Computed values

isolated Ag adatom on Cu(111) at an A step (square microfacet); PBEsol (remark: the same calculation in r2SCAN+rVV10 missed its lab check on barriers); hopping barrier on the upper terrace 0.049 eV; hopping barrier along the step's foot 0.228 eV; barrier for descending the step by a hop, from its upper edge 0.536 eV; Ehrlich-Schwoebel barrier by a hop (descent saddle less terrace saddle) 0.481 eV; barrier for descending the step by exchange, from its upper edge 0.539 eV; Ehrlich-Schwoebel barrier by exchange (descent saddle less terrace saddle) 0.485 eV
Mg adatom at a close-packed Ni(100) step; r2SCAN+rVV10 (remark: this method missed its lab check on barriers); hopping barrier on the upper terrace 0.340 eV; hopping barrier along the step's foot 0.249 eV; barrier for descending the step by a hop, from its upper edge 0.777 eV; Ehrlich-Schwoebel barrier by a hop (descent saddle less terrace saddle) 0.631 eV; barrier for descending the step by exchange, from its upper edge 1.054 eV; Ehrlich-Schwoebel barrier by exchange (descent saddle less terrace saddle) 0.907 eV
isolated Mg adatom on Au(111) at an A step (square microfacet); PBEsol (remark: the same calculation in r2SCAN+rVV10 missed its lab check on barriers; the adatom is metastable, as it's lower once it enters or rearranges the surface); hopping barrier on the upper terrace 0.074 eV; hopping barrier along the step's foot 0.427 eV; barrier for descending the step by a hop, from its upper edge 0.334 eV; Ehrlich-Schwoebel barrier by a hop (descent saddle less terrace saddle) 0.269 eV; barrier for descending the step by exchange, from its upper edge 0.131 eV; Ehrlich-Schwoebel barrier by exchange (descent saddle less terrace saddle) 0.067 eV
isolated W adatom on Zr(0001) at an A step (square microfacet); RPBE (remark: the same calculation in r2SCAN+rVV10 missed its lab check on barriers; the adatom is metastable, as it's lower once it enters or rearranges the surface; it may sink or react before it hops; the program warned about an electronic state; the slab's magnetism may be an artefact); hopping barrier on the upper terrace 0.263 eV; barrier for descending the step by a hop, from its upper edge 0.128 eV; Ehrlich-Schwoebel barrier by a hop (descent saddle less terrace saddle) -0.749 eV; barrier for descending the step by exchange, from its upper edge 0.000 eV; Ehrlich-Schwoebel barrier by exchange (descent saddle less terrace saddle) -0.876 eV
a single Ru adatom at an A step (with a square microfacet), with Cu in every third site of its edge, of Ru(0001); PBEsol (remark: the same calculation in r2SCAN+rVV10 missed its lab check on barriers; a lower route may have been missed; the added element's arrangement is assumed); hopping barrier on the upper terrace 0.867 eV; hopping barrier along the step's foot 1.701 eV; barrier for descending the step by exchange, from its upper edge 0.533 eV